Q: What does PBEsol+DMFT give for orthorhombic Hf₃NbN₄ (Pmm2, No. 25)?
A: The largest long-lived d-shell local moment in the paramagnetic state is 0.118 μB, the maximum equal-time d-shell moment is 1.572 μB and the quasiparticle mass enhancement is 1.027.

Task: estimate the HSE06 result for cubic NaMoGa₂F₆ (Fm3̄m, No. 225).
Answer: lowest q = 0 optical phonon frequency ν_opt (minus sign if imaginary) -91.85 cm⁻¹

Q: What does r²SCAN give for BaSrZn2SiSn (P3m1) (remark: doubtful)?
A: The e-ph resistivity at 300 K (I ∥ ab) is 53.12 uOhm cm, the c-axis electron-phonon resistivity at 300 K is 382.9 uOhm cm, the total EPC strength λ is 0.257 and the electron mean free path at 300 K is 7.615 nm.

Q: What does PBEsol+SOC give for tetragonal ordered In₀.₈Al₀.₂Sb (I4̄m2, No. 119) (remark: doubtful: it includes the strain energy of another functional's geometry)?
A: The heat of formation is -0.1 eV/atom.

Q: What does HSE06 give for tetragonal ZnGa₂ZrN₄ (I4̄, No. 82)?
A: The average volume per atom is 12 Å3/atom.

Task: estimate the SCAN+rVV10 result for cubic NaCaCdSb (F4̄3m, No. 216) (on the lattice of NaCaCdBi).
Answer: theoretical band gap 0.2 eV

Q: What does r²SCAN give for CdNi2Si2 (I4/mmm)?
A: The average volume per atom is 14 Å3/atom.

Q: What does BEEF-vdW give for tetragonal WGeSi (I4mm, No. 107)?
A: The heat of formation is -0.1 eV/atom.